Simulation summary

With PBE+D3(BJ), we obtain for W₃MoSe₁₂ (P4) (under an applied pressure of 4 GPa) a cell volume per atom of 24.2 A^3/atom.
Calculations on ScInO₂Se (P2/m) with MACE-MPA-0 (machine-learned potential) yield a cell volume per atom of 17.5 A^3/atom.
With PET-OMAD-S (machine-learned potential), we obtain for zinc-blende aluminium phosphide (+0.8% strain applied along the [110] axis) a cell volume per atom of 20.5 A^3/atom.
Calculations on GaAlSb2 (P3m1) with PBE yield a cell volume per atom of 30.0 A^3/atom.